Calculated properties

1. AgO<sub>6</sub>ScSi<sub>2</sub> [#15]: DFT (r2SCAN) field gradient Vzz (Ag) 7.97 ×10²¹ V/m², field gradient's asymmetry (Ag) 0.27, field gradient Vzz (Sc) 1.78 ×10²¹ V/m², field gradient's asymmetry (Sc) 0.70, quadrupole coupling size (Sc) 9.48 MHz, highest NQR line (Sc) 1.93 MHz
2. Eu-Rh-In compound EuRhIn [#62]: DFT (r2SCAN) field gradient Vzz (In) -6.51 ×10²¹ V/m², field gradient's asymmetry (In) 0.18, quadrupole coupling size (In) 122 MHz, highest NQR line (In) 20.2 MHz
3. Zr4FePd [P4/mcc]: DFT (r2SCAN) field gradient Vzz (Zr) -7.55 ×10²¹ V/m², field gradient's asymmetry (Zr) 0.95, quadrupole coupling size (Zr) 32.1 MHz, highest NQR line (Zr) 8.56 MHz, field gradient Vzz (Fe) -2.59 ×10²¹ V/m², field gradient's asymmetry (Fe) 0.93
4. Ca2Pd2Zn [C2/c]: DFT (r2SCAN) field gradient Vzz (Ca) 2.65 ×10²¹ V/m², field gradient's asymmetry (Ca) 0.60, quadrupole coupling size (Ca) 2.61 MHz, highest NQR line (Ca) 0.539 MHz, field gradient Vzz (Pd) -12.7 ×10²¹ V/m², field gradient's asymmetry (Pd) 0.68
5. AsBaBiO<sub>5</sub> [#12]: DFT (r2SCAN) field gradient Vzz (Ba) -12.0 ×10²¹ V/m², field gradient's asymmetry (Ba) 0.53, quadrupole coupling size (Ba) 68.4 MHz, highest NQR line (Ba) 35.8 MHz, field gradient Vzz (Bi) -85.0 ×10²¹ V/m², field gradient's asymmetry (Bi) 0.64
6. Zr-Mn-Rh compound Zr<sub>2</sub>MnRh [#123]: DFT (r2SCAN) field gradient Vzz (Zr) -2.53 ×10²¹ V/m², field gradient's asymmetry (Zr) 0.03, quadrupole coupling size (Zr) 10.8 MHz, highest NQR line (Zr) 3.23 MHz, field gradient Vzz (Mn) -0.21 ×10²¹ V/m², field gradient's asymmetry (Mn) 0.00
7. CuFNbO<sub>3</sub> [#2]: DFT (r2SCAN) field gradient Vzz (Cu) -12.1 ×10²¹ V/m², field gradient's asymmetry (Cu) 0.13, quadrupole coupling size (Cu) 64.2 MHz, highest NQR line (Cu) 32.2 MHz, field gradient Vzz (Nb) 6.08 ×10²¹ V/m², field gradient's asymmetry (Nb) 0.08
8. Mo-Pd-Ag compound MoPd<sub>9</sub>Ag<sub>2</sub> [#123]: DFT (r2SCAN) field gradient Vzz (Mo) 1.11 ×10²¹ V/m², field gradient's asymmetry (Mo) 0.00, quadrupole coupling size (Mo) 0.590 MHz, highest NQR line (Mo) 0.177 MHz, field gradient Vzz (Ag) 1.23 ×10²¹ V/m², field gradient's asymmetry (Ag) 0.00
9. Nb-Al compound NbAl<sub>12</sub> [#204]: DFT (r2SCAN) field gradient Vzz (Nb) 0.00 ×10²¹ V/m², field gradient Vzz (Al) -2.15 ×10²¹ V/m², field gradient's asymmetry (Al) 0.42, quadrupole coupling size (Al) 7.61 MHz, highest NQR line (Al) 2.21 MHz
10. Ca-Y-Ag compound CaY<sub>2</sub>Ag<sub>3</sub> [#123]: DFT (r2SCAN) field gradient Vzz (Ca) -0.79 ×10²¹ V/m², field gradient's asymmetry (Ca) 0.00, quadrupole coupling size (Ca) 0.783 MHz, highest NQR line (Ca) 0.168 MHz
11. Sr-Mg-Zn compound Sr<sub>2</sub>Mg<sub>6</sub>Zn [#12]: DFT (r2SCAN) field gradient Vzz (Sr) -1.24 ×10²¹ V/m², field gradient's asymmetry (Sr) 0.67, quadrupole coupling size (Sr) 9.15 MHz, highest NQR line (Sr) 1.47 MHz, field gradient Vzz (Zn) -2.48 ×10²¹ V/m², field gradient's asymmetry (Zn) 0.10
12. La12AgIn3 [P4/mmm]: DFT (r2SCAN) field gradient Vzz (Ag) 2.33 ×10²¹ V/m², field gradient's asymmetry (Ag) 0.00
13. indium iridium oxide (In<sub>2</sub>IrO<sub>6</sub>) [#136]: DFT (r2SCAN) field gradient Vzz (In) 10.0 ×10²¹ V/m², field gradient's asymmetry (In) 0.69, quadrupole coupling size (In) 187 MHz, highest NQR line (In) 30.0 MHz
14. O<sub>7</sub>P<sub>4</sub>S [#2]: r2SCAN+rVV10 field gradient Vzz (S) 17.4 ×10²¹ V/m², field gradient's asymmetry (S) 0.11, quadrupole coupling size (S) 29.2 MHz, highest NQR line (S) 14.6 MHz
15. Mn-Cu-Al compound MnCuAl<sub>2</sub> [#123]: DFT (r2SCAN) field gradient Vzz (Mn) 4.43 ×10²¹ V/m², field gradient's asymmetry (Mn) 0.00, quadrupole coupling size (Mn) 35.3 MHz, highest NQR line (Mn) 10.6 MHz, field gradient Vzz (Cu) 0.98 ×10²¹ V/m², field gradient's asymmetry (Cu) 0.00
16. Ag<sub>2</sub>BaSe<sub>3</sub>SiTe [#1]: r2SCAN+rVV10 field gradient Vzz (Ba) -3.20 ×10²¹ V/m², field gradient's asymmetry (Ba) 0.49, quadrupole coupling size (Ba) 18.3 MHz, highest NQR line (Ba) 9.49 MHz, field gradient Vzz (Si) 0.79 ×10²¹ V/m², field gradient's asymmetry (Si) 0.74
17. CrPSe3S [C2/m]: r2SCAN+rVV10 field gradient Vzz (S) 15.3 ×10²¹ V/m², field gradient's asymmetry (S) 0.16, quadrupole coupling size (S) 25.6 MHz, highest NQR line (S) 12.9 MHz
18. CsRb4KSb2 [P-6m2]: r2SCAN+rVV10 field gradient Vzz (Cs) 16.8 ×10²¹ V/m², field gradient's asymmetry (Cs) 0.00, quadrupole coupling size (Cs) 1.39 MHz, highest NQR line (Cs) 0.299 MHz, field gradient Vzz (K) 3.43 ×10²¹ V/m², field gradient's asymmetry (K) 0.00
19. YRhGa4Al [P4/mmm]: DFT (r2SCAN) field gradient Vzz (Al) 1.21 ×10²¹ V/m², field gradient's asymmetry (Al) 0.00, quadrupole coupling size (Al) 4.28 MHz, highest NQR line (Al) 1.28 MHz
20. indium niobium fluoride (InNb<sub>2</sub>F<sub>11</sub>) [#72]: DFT (r2SCAN) field gradient Vzz (In) 1.74 ×10²¹ V/m², field gradient's asymmetry (In) 0.55, quadrupole coupling size (In) 32.5 MHz, highest NQR line (In) 5.28 MHz, field gradient Vzz (Nb) 17.5 ×10²¹ V/m², field gradient's asymmetry (Nb) 0.72
21. lanthanum cobalt tin antimonide (LaCo<sub>2</sub>SnSb) [#129]: DFT (r2SCAN) field gradient Vzz (La) 2.65 ×10²¹ V/m², field gradient's asymmetry (La) 0.00, quadrupole coupling size (La) 13.2 MHz, highest NQR line (La) 2.83 MHz, field gradient Vzz (Sn) -10.7 ×10²¹ V/m², field gradient's asymmetry (Sn) 0.00
22. C<sub>2</sub>InSbTi<sub>4</sub> [#187]: DFT (r2SCAN) field gradient Vzz (Sb) -26.4 ×10²¹ V/m², field gradient's asymmetry (Sb) 0.00, quadrupole coupling size (Sb) 346 MHz, highest NQR line (Sb) 104 MHz
23. potassium indium telluride (K<sub>2</sub>In<sub>2</sub>Te<sub>3</sub>) [#12]: r2SCAN+rVV10 field gradient Vzz (In) -11.1 ×10²¹ V/m², field gradient's asymmetry (In) 0.01, quadrupole coupling size (In) 208 MHz, highest NQR line (In) 34.6 MHz
24. barium platinum tin antimonide (Ba<sub>2</sub>Pt<sub>6</sub>SnSb) [#12]: DFT (r2SCAN) field gradient Vzz (Ba) 2.75 ×10²¹ V/m², field gradient's asymmetry (Ba) 0.57, quadrupole coupling size (Ba) 15.7 MHz, highest NQR line (Ba) 8.24 MHz, field gradient Vzz (Sn) -16.5 ×10²¹ V/m², field gradient's asymmetry (Sn) 0.22
25. Co<sub>2</sub>HO<sub>6</sub>Te [#1]: r2SCAN+U field gradient Vzz (H) 3.76 ×10²¹ V/m², field gradient's asymmetry (H) 0.07, quadrupole coupling size (H) 0.260 MHz, highest NQR line (H) 0.199 MHz, field gradient Vzz (Te) -12.6 ×10²¹ V/m², field gradient's asymmetry (Te) 0.91
26. As<sub>3</sub>Ba<sub>8</sub>P<sub>2</sub> [#10]: r2SCAN+rVV10 field gradient Vzz (P) 1.82 ×10²¹ V/m², field gradient's asymmetry (P) 0.27
27. Hf-Be compound Hf<sub>2</sub>Be<sub>17</sub> [#166]: DFT (r2SCAN) field gradient Vzz (Hf) -2.70 ×10²¹ V/m², field gradient's asymmetry (Hf) 0.00, quadrupole coupling size (Hf) 220 MHz, highest NQR line (Hf) 47.2 MHz
28. Hg-Sn-Bi compound HgSn<sub>2</sub>Bi<sub>2</sub> [#12]: r2SCAN+rVV10 field gradient Vzz (Sn) -6.58 ×10²¹ V/m², field gradient's asymmetry (Sn) 0.07, field gradient Vzz (Bi) -20.2 ×10²¹ V/m², field gradient's asymmetry (Bi) 0.13, quadrupole coupling size (Bi) 206 MHz, highest NQR line (Bi) 34.2 MHz
29. As<sub>6</sub>Ca<sub>10</sub>O<sub>24</sub>S [#147]: DFT (r2SCAN) field gradient Vzz (As) -2.33 ×10²¹ V/m², field gradient's asymmetry (As) 0.42, quadrupole coupling size (As) 17.6 MHz, highest NQR line (As) 9.03 MHz, field gradient Vzz (S) 3.20 ×10²¹ V/m², field gradient's asymmetry (S) 0.00
30. C<sub>12</sub>H<sub>14</sub>CdN<sub>4</sub>O<sub>7</sub>S [#9]: r2SCAN+rVV10 field gradient Vzz (Cd) -7.17 ×10²¹ V/m², field gradient's asymmetry (Cd) 0.41, field gradient Vzz (S) -22.1 ×10²¹ V/m², field gradient's asymmetry (S) 0.70, quadrupole coupling size (S) 37.2 MHz, highest NQR line (S) 20.0 MHz
31. Ca6PtAs2 [P-62m]: r2SCAN+rVV10 field gradient Vzz (As) 2.27 ×10²¹ V/m², field gradient's asymmetry (As) 0.00, quadrupole coupling size (As) 17.1 MHz, highest NQR line (As) 8.55 MHz
32. Sc5CoPd4 [P4/mmm]: DFT (r2SCAN) field gradient Vzz (Co) 1.07 ×10²¹ V/m², field gradient's asymmetry (Co) 0.00, quadrupole coupling size (Co) 10.9 MHz, highest NQR line (Co) 2.33 MHz